First-principles data

compound	theory	complexity factor of the holes in HSE06	hole mass in HSE06, in the lightest direction [mₑ]	hole mass in HSE06, in the heaviest direction [mₑ]	least vertical distance from the holes' band to the next, near its edge, in HSE06 [eV]	assured complexity factor of the holes in HSE06	assured density-of-states mass of the holes in HSE06 [mₑ]
thortveitite-type scandium disilicate	HSE06	2.0	1.82	6.61	0.04	1.1	3.42